First-principles data

## SrSbAs (space group P3m1)
TASK results
density of states within about 0.2 eV of the Fermi level: 0.180 states/eV per atom

## MnPb (space group P213)
AM05 results
density of states within about 0.2 eV of the Fermi level: 0.938 states/eV per atom
spin polarisation near the Fermi level: -49.99 %
largest spin moment on one atom: 3.732 μB

## Sn<sub>8</sub>AgIn (space group C222), on the lattice of AgAuSn8
PBEsol results
density of states within about 0.2 eV of the Fermi level: 0.483 states/eV per atom

## Au, +3% uniaxial strain along [110], other dimensions held
vdW-DF3-opt2 results
density of states within about 0.2 eV of the Fermi level: 0.291 states/eV per atom
mean Fermi velocity: 13.35 10⁵ m/s
uniaxial stress, positive in tension: 5.171 GPa

## AgAu<sub>4</sub>Hf (space group C2/m)
r²SCAN results
density of states within about 0.2 eV of the Fermi level: 0.499 states/eV per atom
Drude plasma energy (mean over directions): 5.405 eV
resistivity times mean free path, ρλ (mean over directions): 11.47 10⁻¹⁶ Ω m²

## ordered Sn<sub>0.25</sub>Ge<sub>0.125</sub>Si<sub>0.625</sub> (space group P3m1), +1.6% biaxial strain in the (0001) plane, other dimensions held
TPSS results
density of states within about 0.2 eV of the Fermi level: 0.067 states/eV per atom
energy relative to the unstrained cell: 6.065 meV/atom
mean in-plane stress, positive in tension: 2.497 GPa

## ordered FeSn<sub>0.5</sub>Ge<sub>0.5</sub> (space group Fm-3m), on the lattice of Fe2AlGe
WC results
density of states within about 0.2 eV of the Fermi level: 0.567 states/eV per atom
mean Fermi velocity: 1.834 10⁵ m/s
largest spin moment on one atom: 0.000 μB

## Ti4Pt (space group R-3m)
r2SCAN+SOC results
density of states within about 0.2 eV of the Fermi level: 1.248 states/eV per atom

## CoMn<sub>2</sub>Ge (space group F-43m), +1.5% shear strain between [110] and [001]
r²SCAN results
remark: doubtful: the run may have ended in a false, metastable or unconverged electronic or spin state
density of states within about 0.2 eV of the Fermi level: 0.450 states/eV per atom
mean Fermi velocity: 4.261 10⁵ m/s
spin polarisation near the Fermi level: -17.46 %
largest spin moment on one atom: 3.839 μB
energy relative to the unstrained cell: 0.698 meV/atom
shear stress: 1.090 GPa

## InCuZr<sub>6</sub> (space group Pm-3)
r²SCAN results
density of states within about 0.2 eV of the Fermi level: 0.876 states/eV per atom

## VReS3Te (space group #156), with the lattice vectors of MoReS3Te
r2SCAN+D3(BJ)-ATM results
density of states within about 0.2 eV of the Fermi level: 0.519 states/eV per atom
spin polarisation near the Fermi level: -34.23 %
largest spin moment on one atom: 0.852 μB

## Nb<sub>3</sub>TiC<sub>3</sub> (space group R3m)
HSE06 results
density of states within about 0.2 eV of the Fermi level: 0.468 states/eV per atom

## 1T-SiTe<sub>2</sub>, +2% uniaxial strain along [11-20], other dimensions held
r²SCAN results
remark: doubtful
density of states within about 0.2 eV of the Fermi level: 0.404 states/eV per atom

## NiPtCo<sub>2</sub>Cu<sub>2</sub> (space group P4/mmm)
r2SCAN+SOC results
density of states within about 0.2 eV of the Fermi level: 0.711 states/eV per atom
largest spin moment on one atom: 2.010 μB
largest orbital moment on one atom, in size: 0.082 μB

## IrCu<sub>2</sub>Ti (space group P4mm), on the lattice of TiCu2Al
TM results
density of states within about 0.2 eV of the Fermi level: 0.774 states/eV per atom
mean Fermi velocity: 3.017 10⁵ m/s

## CoNiO<sub>2</sub> (space group R-3m), +1.2% biaxial strain in the (0001) plane
PBEsol results
density of states within about 0.2 eV of the Fermi level: 0.512 states/eV per atom
mean Fermi velocity: 2.165 10⁵ m/s
energy relative to the unstrained cell: 2.606 meV/atom
mean in-plane stress, positive in tension: 3.703 GPa

## In<sub>5</sub>ZnCa (space group P4/mmm)
HSE06 results
density of states within about 0.2 eV of the Fermi level: 0.339 states/eV per atom

## ZnCa<sub>3</sub> (space group Pm-3m)
HISS results
density of states within about 0.2 eV of the Fermi level: 0.733 states/eV per atom

## TaBe<sub>2</sub> (space group P6/mmm), on the lattice of Be2Zr
LAK results
density of states within about 0.2 eV of the Fermi level: 0.360 states/eV per atom
mean Fermi velocity: 5.501 10⁵ m/s

## Ta<sub>4</sub>CN (space group C2/m)
HISS results
density of states within about 0.2 eV of the Fermi level: 0.325 states/eV per atom

## NbZrAs<sub>2</sub> (space group P-6m2)
MS-PBEl results
density of states within about 0.2 eV of the Fermi level: 0.515 states/eV per atom

## K2HfRuO6 (space group Fm-3m), on the lattice of K2NbRuO6
PBEsol results
density of states within about 0.2 eV of the Fermi level: 0.464 states/eV per atom

## Sn<sub>2</sub>Pb<sub>2</sub>MgSe<sub>5</sub> (space group R3m)
r2SCAN+rVV10+SOC results
density of states within about 0.2 eV of the Fermi level: 0.029 states/eV per atom

## CrB-type TaB, +4.5% shear strain between [100] and [010]
rev-vdW-DF2 results
density of states within about 0.2 eV of the Fermi level: 0.210 states/eV per atom
mean Fermi velocity: 6.509 10⁵ m/s
energy relative to the unstrained cell: 17.00 meV/atom
shear stress: 10.79 GPa